r²SCAN gives Zn2(OH)3Cl in Pnma, No. 62 a number of electrons in occupied 3p states per Cl atom of 5.7 and an occupied Cl 3p band centre relative to the VBM of -2.19 eV.